Crystal	System	Functional	Remark	Result
oxygen interstitial close to the amorphous Al2O3/amorphous In3GaZn2O8 interface	1.4 Å into the amorphous Al2O3 layer from interface #2, charge-+2 geometry bonded to 1 Al + 2 O, charge--2 geometry bonded to 3 Al + 1 In	r2SCAN	one site in one model; the glass itself may hold the carrier; includes a wider rearrangement of the stack; the same calculation in HSE06 missed its lab check	transition level above valence band of amorphous In3GaZn2O8 (0/-2) 0.55 eV
substitutional C on an O site with added H near the amorphous HfO2/amorphous In3GaZn2O8 interface	in the amorphous In3GaZn2O8, 6.4 Å away from interface 2	r2SCAN	one site in one model; one charge is only metastable; the glass itself may hold the carrier; the passivant doesn't stay bonded at the defect; includes a wider rearrangement of the stack; the same calculation in HSE06 missed its lab check	transition level above valence band of amorphous In3GaZn2O8 (+7/+5) 1.56 eV